Calculated properties

uncovered Ir(111) surface, reaction F* + SiMe3* → SiMe3F (ligand's removal by a reducing agent's fragment; following SiMe3F → SiMe3* + F*; the grafted Si is bonded to one Ir of the surface), surface supercell of 1.02 nm² / r²SCAN+rVV10 (remark: other bonds change too) / zero-point correction to the reaction energy (to the separated products) 0.02 eV
the reactant complex of the gas-phase oxidative addition Ni(CO)3 + PH3 → NiH(PH2)(CO)3, singlet / PBE0-D3(BJ)//ωB97X-D3(BJ) (ωB97X-V for some structures) (remark: not checked against measurements) / enthalpy at 298 K relative to the separated reactants -90.1 kJ/mol
near-interface Ge vacancy in SiO2/Ge(001), 0.8 Å into the Ge from interface 1, at a site bonded to 2 Ge + 2 O / r²SCAN (remark: one site in one model; a nearby site is lower; a lower state of another sort isn't counted; includes a wider rearrangement of the stack; the carrier is trapped on other atoms nearby; not converged with the cell's size; the same calculation in HSE06 missed its lab check) / effective correlation energy U (charge -1) 0.30 eV
4H-SiC (P63mc), Sc on Si's site next to interstitial C, in its lowest form at each charge / DD-r²SCAN (remark: not checked against measurements) / relaxation volume (charge -1, Fermi level at the valence band top) 19.8 Å³ / relaxation volume (charge -1, Fermi level at the conduction band bottom) 19.3 Å³ / slope of the formation energy with tensile biaxial strain in the (001) plane (charge -1, Fermi level at the valence band top) -653 meV/% / slope of the formation energy with tensile strain under uniaxial stress along [100] (charge -1, Fermi level at the valence band top, minimum over orientations) -309 meV/% / slope of the formation energy with tensile strain under uniaxial stress along [100] (charge -1, Fermi level at the valence band top, maximum over orientations) -163 meV/%
monoclinic HfO2 (P2_1/c, no. 14), tungsten interstitial (W_i), spin state with total moment 1 μB for defect charge +3 and 0 μB for defect charge +2 / DD-r²SCAN (remark: the host also self-traps holes; such values missed their lab check) / emission width at 0 K (hole capture at charge +2) 0.48 eV
β-PbF2 (111) surface, reaction Pb(CH3)* + F* + CH4(g) → Pb(CH3)2* + HF(g) at a top Pb atom (originally bonded to 7 F), cell area 1.35 nm² / r²SCAN+rVV10 (remark: not checked against measurements; may include a rearrangement of the surface) / reaction energy of the ligand's uptake 2.68 eV
dried amorphous SiO2, with strained, exposed Si and 1.4 free OH per nm², reaction O-H* + AlMe3 → O-AlMe2* + CH4 (first ligand exchange), 1.45 nm² cell / ωB97M-V//r²SCAN+rVV10 with a CCSD(T) cluster correction (remark: r2SCAN+rVV10 missed its lab check on barriers; one patch of a glass that a learned potential made) / activation barrier (from the adsorbed state) 0.55 eV / transition-state energy (relative to the separated reactants) -0.51 eV / reverse barrier (from the adsorbed products) 1.95 eV
non-crystalline Ga-Zn oxide of metal composition Ga:Zn = 2:1, O atom (bonded to 2 Ga and 1 Zn; 2.82 Å from the defect) at interstitial H (charge -1; as H on metal; nearest metals Ga at 1.6 Å, Zn at 1.8 Å, Ga at 3.0 Å, Ga at 3.1 Å and Ga at 3.2 Å) / HSE06 on r²SCAN geometries (remark: such values missed their lab check; a learned potential made the glass; usually not the lowest form at this charge; includes a lasting rearrangement of the glass) / quadrupole coupling C_Q of ¹⁷O 5.67 MHz
bare β-Ga2O3(010), surface Ga atom (bonded to 3 O, and to Cl of the adsorbate; 0.1 Å below the adsorbate-free surface's top heavy atom; one of 4 alike) beside reacted Si2Cl6 (split into Cl4Si2 (on O) and 2 × Cl (on Ga)), coverage 0.73 per nm² / HSE06 ΔSCF on r²SCAN+rVV10 geometries (remark: its lab check passed, but had no case like this; the surface is metastable, as it has a lower form; other products may be lower) / core-level Ga 2p3/2 binding-energy shift (relative to the substrate's own line) 0.32 eV
gaseous AlMe2(SiH3), name: dimethyl(silyl)aluminium / binary-encounter-Bethe (BEB) theory on G0W0 levels//ωB97X-D3(BJ) (remark: not checked against measurements) / electron-impact ionization rate coefficient (Maxwellian electrons, kT = 2 eV) 4.6e-16 m³/s / electron-impact ionization rate coefficient (Maxwellian electrons, kT = 3 eV) 3.7e-15 m³/s / electron-impact ionization rate coefficient (Maxwellian electrons, kT = 5 eV) 2.4e-14 m³/s / electron-impact ionization rate coefficient (Maxwellian electrons, kT = 10 eV) 1.2e-13 m³/s
tetragonal SrTiO3 (I4/mcm), W on Ti's site, charge +1, spin 1/2, about C1 symmetry, nucleus: Ti with 6 O at 1.88 to 2.02 Å, 3.92 Å from the atom with the most spin / r²SCAN on HSE06 geometries (remark: some of the distortion may be the host's own) / net spin on the atom (in its Voronoi cell) 0.092 electrons
rock-salt MgO, fluorine-gallium pair (F_O–Ga_Mg), charge +1, spin 1/2, about C4v symmetry, nucleus: O with 6 Mg at 2.07 to 2.11 Å, 4.66 Å from the atom with the most spin, mean of 4 alike / PBEsol on HSE06 geometries (remark: this charge is never the stable one) / isotropic ¹⁷O hyperfine coupling a -6.44 MHz / axial ¹⁷O hyperfine coupling b (A∥ = a + 2b) -0.38 MHz / quadrupole coupling eQVzz/h of ¹⁷O 0.10 MHz / net spin on the atom (in its Voronoi cell) 0.003 electrons
solid Sn(S2CNEt2)4, molecular crystal, space group C2/c, Z = 2 in the primitive cell / rev-vdW-DF2 (remark: this method missed its lab check on differences between like compounds; melting and decomposition are ignored; this method overstates metal-organics' vapor pressures, on average over tenfold; this functional's sublimation energies depend on the pseudopotentials) / log10 of the vapor pressure in Pa (25 °C) -21.9 / log10 of the vapor pressure in Pa (325 °C) 0.1 / log10 of the vapor pressure in Pa (375 °C) 1.8 / log10 of the vapor pressure in Pa (425 °C) 3.2 / sublimation temperature at a vapor pressure of 1 Torr 659 K
Ru(0001) surface with a monolayer of hydrogen adsorbed at fcc hollow sites, C atom (in C8H25N4Ti, which has no bond to the surface; bonded to 3 H and N; one of 8 alike) of reacted Ti(NMe2)4 (turned into C8H25N4Ti (with H from the slab, with no bond to the surface)), adsorbate coverage of 0.99 per nm² / r²SCAN ΔSCF on r²SCAN+rVV10 geometries (remark: not checked against measurements; other products may be lower) / initial-state part of the C 1s shift (relative to C bonded to 3 H and N in gaseous Ti(NMe2)4, a mean over 8 such atoms, after adding the adsorbate-free surface's work function) 2.57 eV
charge-neutral 180° domain wall in single-layer SnGeTe2 of the SnS type, Ge and Te above and Sn and Te below, relaxation started from a wall between two rows, 6 cells per pair of walls / GGA-PBEsol (remark: not checked against measurements; the wall may be at a saddle, and functionals differ widely) / wall energy (negative if stripes are preferred) 16.25 meV/Å / peak polar displacement between the walls as a share of the uniform layer's 0.65
TiSi2 (titanium silicide) (Fddd, no. 70), titanium-site scandium (Sc_Ti) / PBEsol on r²SCAN geometries (remark: not checked against measurements) / solution energy (against bulk Sc and bulk Ti) 0.83 eV
non-crystalline Ga-Zn oxide of metal composition Ga:Zn = 5:1, O atom (bonded to 2 Ga and 1 Zn; 3.22 Å from the defect) at an O vacancy with one H 3.9 Å away (charge +1; as H on metal; the missing O was bonded to 3 Ga; the metals nearest to the vacant site are Ga at 1.8 Å, Ga at 2.1 Å, Ga at 2.4 Å, Ga at 2.9 Å and Ga at 3.2 Å) / r²SCAN (remark: not checked against measurements; a learned potential made the glass; without the cell's charged background, about 0.2 eV higher per unit of positive charge; with the core hole its sign may differ) / initial-state O 1s binding-energy shift (relative to its element's mean in the defect-free film) -0.10 eV / initial-state O 1s binding-energy shift (relative to the same atom without the defect) 0.22 eV
bare RuAl(110), O atom (bonded to C; O-C 1.18 Å; one of 2 alike) of intact adsorbed dicobalt hexacarbonyl tert-butylacetylene, coverage 1.00 per nm² / r²SCAN on r²SCAN+rVV10 geometries (remark: partly dissociated, with a bond stretched by over 18%; at best metastable, as a reacted form is lower) / Bader charge of O (ground state) -1.17 e / Bader charge of O (with the core hole, counting its charge) -0.76 e / adsorbate's gain of Bader electrons with the core hole (which overstates the charge transfer) 0.93 / range of the initial-state O 1s shifts over the like atoms (highest less lowest) 0.25 eV
amorphous In-Ga-Zn oxide (In:Ga:Zn = 2:3:1), O atom (bonded to 2 In and 2 Ga; 3.07 Å from the defect) at interstitial H (charge +1; as a hydroxyl; nearest metals Ga at 2.5 Å, In at 2.6 Å, Ga at 2.7 Å, In at 2.9 Å and Ga at 2.9 Å) / r²SCAN (remark: not checked against measurements; a learned potential made the glass; without the cell's charged background, about 0.2 eV higher per unit of positive charge; with the core hole its sign may differ) / initial-state O 1s binding-energy shift (relative to its element's mean in the defect-free film) 0.16 eV / initial-state O 1s binding-energy shift (relative to the same atom without the defect) 0.13 eV
single iron adatom at an A-type step, with its square microfacet, on Ni(111) / transition-state theory on RPBE (remark: the same calculation in r2SCAN+rVV10 missed its lab check on barriers) / rate per path of descending the step by a hop (25 °C) 68 s⁻¹ / rate per path of descending the step by a hop (100 °C) 8700 s⁻¹ / rate per path of descending the step by a hop (250 °C) 2.2e+06 s⁻¹ / rate per path of descending the step by a hop (400 °C) 4.8e+07 s⁻¹
wurtzite GaN, arsenic-boron pair (As_N–B_Ga), charge +1, spin 1/2, about Cs symmetry, nucleus: As with 1 B at 2.22 Å and 3 Ga at 2.30 to 2.31 Å, part of the defect and with the most spin / r²SCAN on HSE06 geometries (remark: the isotropic part lacks core polarization; in a test radical the isotropic part was over 25% off the all-electron value) / isotropic ⁷⁵As hyperfine coupling a 116 MHz / axial ⁷⁵As hyperfine coupling b (A∥ = a + 2b) 152 MHz
the aqueous cleavage of the Ti-O bond of Ti(OSiH3)2(OH)-OSiH3 (a cluster model of a silicate of Ti) by H3PO4, 3 further explicit waters, etchant at 1 mol/L, a path on which the metal first binds the new group / ωB97M-V/C-PCM//B3LYP-D4 (remark: this method missed its lab check; rough, as its top isn't a saddle; the metal has fewer neighbors than in many solids, so may react far more easily than its film; the metal may hold too few waters; ωB97M-V's barriers on metals are below measured ones; forms with a further bridge, which can be much lower, were left out) / Gibbs energy barrier at 25 °C (largest rise from the reactants or any minimum reached first) 58.9 kJ/mol / log10 of the Eyring rate per bond in s⁻¹ (25 °C, 1 mol/L of etchant) 2.5
amorphous In-Ga oxide (In:Ga = 1:1), O atom (bonded to 2 In and 1 Ga at 1.84 to 2.20 Å), defect-free, quenched sample 6 / r²SCAN with semicore states (remark: such values missed their lab check; a learned potential made the glass) / quadrupole coupling C_Q of ¹⁷O 6.00 MHz
(001) CuCl2 surface, top Cu atom (originally bonded to 4 Cl) carrying 1 PF3, cell area 1.67 nm² / r²SCAN+rVV10 (remark: a lower magnetic state may exist; a state may be metastable) / Bader charge of the Cu atom 0.91 e / total Bader charge of the ligands 0.21 e / outward displacement of the Cu atom 1.38 Å / length of the Cu atom's shortest bond to the surface 2.29 Å / number of the Cu atom's remaining bonds to the surface 4
WSe2 (tungsten selenide), Se knock-on, 2H phase, CN = 3 (W), 150-atom supercell, T = 0 K, r2SCAN+rVV10 lattice parameters, v₀ ∥ [0.8 -1 0.2 -0.14], 60° from a bond axis, miss distance 1.5 Å to the Se atom 3.0 Å ahead, single MD trajectory, 15.7 eV PKA / r²SCAN molecular dynamics (remark: may be off, as a trajectory didn't conserve energy well) / distance of the struck atom from its site (at 6.66 fs) 0.41 Å / distance of the struck atom from its site (at 8.53 fs) 0.52 Å / distance of the struck atom from its site (at 12.38 fs) 0.74 Å / distance of the struck atom from its site (at 18.51 fs) 1.08 Å / distance of the struck atom from its site (at 27.65 fs) 1.51 Å / distance of the struck atom from its site (at 40.94 fs) 2.06 Å
gaseous GeEt3, name: triethylgermanium / binary-encounter-Bethe (BEB) theory on G0W0 levels//ωB97X-D3(BJ) (remark: not checked against measurements) / electron energy at the peak of the ionization cross section 68 eV
Si(100)-(2×1), with one H on each dimer atom, band of the skeletal bend at Si bonded to C, two O and Si (mixed with the Si-Si stretch of Si bonded to C, two O and Si; the highest in wavenumber of 3 such; one mode per cell) at the reacting site after the step Si-H* + SiPh(OMe)3 → Si-SiPh(OMe)2* + MeOH, 1.2 nm² cell / GGA-PBEsol (remark: the product may have lower forms) / harmonic wavenumber 525 cm-1
protolytic elimination of HCl from RuHCl(CO)3 + H2 to form RuH2(CO)3 in the gas phase / collision-limit rate theory on CCSD(T)//ωB97X-D3(BJ) (remark: the same calculation in ωB97M-V missed its lab check on rates; no saddle was found, and the real rate may be far lower) / log10 of an upper bound on the rate constant in cm³ molecule⁻¹ s⁻¹ (100 °C, high-pressure limit) -19.7 / log10 of an upper bound on the rate constant in cm³ molecule⁻¹ s⁻¹ (200 °C, high-pressure limit) -17.2 / log10 of an upper bound on the rate constant in cm³ molecule⁻¹ s⁻¹ (300 °C, high-pressure limit) -15.5 / log10 of an upper bound on the rate constant in cm³ molecule⁻¹ s⁻¹ (400 °C, high-pressure limit) -14.4
Mo (Im-3m), ordered alloy with Sc on 1 of 16 Mo sites, neutral Mo15Sc cell of symmetry Pm-3m, in tension along [100], other stresses relaxed / r²SCAN / transverse strain (along [010], at 1% tensile strain) -0.2 % / transverse strain (along [010], at 2.5% tensile strain) -0.6 % / transverse strain (along [010], at 5% tensile strain) -1.2 % / transverse strain (along [010], at 7.5% tensile strain) -1.8 % / transverse strain (along [010], at 10% tensile strain) -2.5 % / transverse strain (along [010], at 12.5% tensile strain) -3.2 %
O-site N with added H close to the a-Al2O3/a-InGa3Zn2O8 interface, 0.2 Å deep in a-InGa3Zn2O8, measured from interface 1 / HISS (remark: one site in one model; a nearby site is lower; a lower state of another sort isn't counted; includes a wider rearrangement of the stack; an unsure charge correction; the passivant doesn't stay bonded at the defect; its depth differs with its charge; not checked against measurements) / binding energy (positive if bound) relative to a free H atom (Fermi level at the VBM of amorphous InGa3Zn2O8) 6.85 eV
bixbyite In2O3 (Ia-3), Co on In's site, S6-symmetric In site, neutral / HSE06 (partly with r²SCAN force constants) + T-matrix (remark: not checked against measurements) / lowest resonant phonon-scattering frequency (sharp or broad, from the scattering phase shifts) 4.8 THz
amorphous In-Ga-Zn oxide (In:Ga:Zn = 3:1:2), O atom (neighbours Zn at 1.95 Å (which has 4 O), In at 2.10 Å (5 O), In at 2.17 Å (5 O), Zn at 2.21 Å (5 O)), defect-free, quenched sample 6, 1 eV broadening, energy scale calibrated to ZnO's measured peak / LAK with a full core hole on r²SCAN geometries (remark: such values missed their lab check; a learned potential made the glass) / onset of the O K-edge absorption (where the cross-section reaches 0.25 Mb) 531.69 eV / centroid of the O K-edge absorption (over 528 to 548 eV) 538.33 eV / peak energy of the O K-edge absorption (1st of 3 peaks) 535.0 eV / peak energy of the O K-edge absorption (2nd of 3 peaks) 538.4 eV / peak energy of the O K-edge absorption (3rd of 3 peaks) 546.4 eV